Calculated properties

molybdenum at the (11-23)[1-100] symmetric tilt grain boundary in hcp ruthenium, Γ = 1/0.83 atoms/nm²; DFT-r2SCAN (remark: not checked against measurements; the host has moments that may be an artifact); segregation energy to the free surface, referenced to a substitutional solute in bulk Ru, most favourable site on either fracture surface (negative favours segregation) -0.29 eV